Computed values

Within r²SCAN+rVV10, SbTeSe₃ (space group P2₁/m) is found to have an energy of formation of -0.04 eV per atom. Cs₂AgNbTe₄ (cesium silver niobium telluride) (space group Fddd) was studied in r²SCAN+rVV10, where its energy of formation equals -0.82 eV per atom. Within r²SCAN+rVV10, Na3Cd11 (space group Immm) is found to have an energy of formation of -0.05 eV per atom. Within DFT (r2SCAN), Nb4Ni5Sn5 (space group I-4) is found to have an energy of formation of -0.30 eV per atom. Nd3PS3 (space group R3c) (no spin) was studied in DFT (r2SCAN), where its energy of formation equals -2.21 eV per atom. YNiGeSi (space group Cmcm) was studied in DFT (r2SCAN), where its energy of formation equals -0.84 eV per atom. Ag₅In₂Cl₁₂ (silver indium chloride) (space group C2/m) was studied in DFT (r2SCAN), where its energy of formation equals -0.93 eV per atom. the Y-Mg-In compound YMg₂In₃ (space group Pmmm) was studied in DFT (PBEsol), where its energy of formation equals -0.27 eV per atom.